With r²SCAN+U, we obtain for Tl$_2$WF$_6$ (P2$_1$/c, no. 14) a calculated minimum direct energy gap of 2.44 eV and a calculated band gap including spin-orbit coupling of 2.40 eV.
Calculations on CoSc$_2$IO$_8$ (Cmmm, no. 65) with HSE06 yield a calculated minimum direct energy gap of 3.26 eV and a calculated band gap including spin-orbit coupling of 3.23 eV.
With r2SCAN, we obtain for TlCu2O4 (C2/c) a calculated minimum direct energy gap of 0.37 eV and a calculated band gap including spin-orbit coupling of 0.24 eV.
With GW (G0W0 from r²SCAN), we obtain for calcium polonide (CaPo) (Fm$\bar{3}$m, no. 225) a calculated minimum direct energy gap of 3.14 eV, a spectral weight of the quasiparticle peak at the VBM of 0.79, a quasiparticle weight at the conduction band minimum of 0.79, a calculated band gap including spin-orbit coupling of 2.08 eV and a calculated min. direct gap (incl. SOC) of 2.39 eV.